Ir(CH2CHCH2)3 adsorbed on Ir(111) precovered with 3.7 NH per nm², 1.61 nm² cell
functional: optB88-vdW//rev-vdW-DF2
remark: the same calculation in rev-vdW-DF2 missed its lab check on clean surfaces; the layer rearranges into a lower form than its reference; the search may have missed a lower arrangement of the layer; it binds differently on the clean surface
ΔΔE_ads vs. clean surface (positive = weaker binding): 0.59 eV

gaseous Mo(NtBu)Br2, name: dibromo(tert-butylimido)molybdenum
functional: binary-encounter-Bethe (BEB) theory on G0W0 levels//ωB97X-D3(BJ)
remark: not checked against measurements
total ionisation cross section σ_ion for 10 eV electrons: 0.249 Å²
total ionisation cross section σ_ion for 12 eV electrons: 1.65 Å²
total ionisation cross section σ_ion for 15 eV electrons: 5.33 Å²
total ionisation cross section σ_ion for 20 eV electrons: 11.8 Å²
total ionisation cross section σ_ion for 30 eV electrons: 20.2 Å²
total ionisation cross section σ_ion for 50 eV electrons: 26.4 Å²

InGaZnO4 in the amorphous phase, O atom (bonded to 1 Ga and 2 Zn; to 1 In, 1 Ga and 2 Zn without the defect; 3.21 Å from the defect) at an O vacancy with one H 3.5 Å away (charge -1; as H on metal; the missing O was bonded to 3 In and 1 Zn; the metals nearest to the vacant site are Zn at 1.5 Å, Zn at 1.7 Å, Zn at 1.8 Å, Zn at 2.4 Å and Zn at 3.2 Å)
functional: LAK on r2SCAN geometries
remark: such values missed their lab check; a learned potential made the glass; metals trap two of the electrons, and in HSE06 such forms are almost never as stable as charge +1; includes a lasting rearrangement of the glass
NQCC C_Q for ¹⁷O: -3.83 MHz

amorphous phase of In-Ga-Zn-O with 1:3:6 cation stoichiometry, Ga atom (bonded to 4 O at 1.79 to 1.89 Å), defect-free quenched configuration #6
functional: LAK on r2SCAN geometries
remark: such values missed their lab check; a learned potential made the glass
quadrupole interaction constant C_Q of the ⁷¹Ga nucleus: 16.5 MHz